Computed values

| compound | space group | system | method | calculated band gap Eg [eV] |
|---|---|---|---|---|
| rhombohedral lithium tin sulfide LiSnS₂ | R3̄m | (101̄0) surface, 6.5 Å thick film | HSE06 | 0.00 |
| hexagonal CoPdNi₂ intermetallic | P6̄m2 | - | PBEsol+DMFT | 0.00 |
| EuPd₃ intermetallic | - | (111) film, ~7 Å thick | HSE03 | 0.00 |
| tetragonal Cs₃RbTe₂Cl₈Br₄ | P4̄m2 | - | DSH | 4.44 |